Crystal	Case	Method	Mean U by linear response in r2SCAN [eV]	Mean V to the ligands by linear response in r2SCAN [eV]
CdCl2-type NiCl2	element: Ni	r2SCAN+U+V	5.09	0.02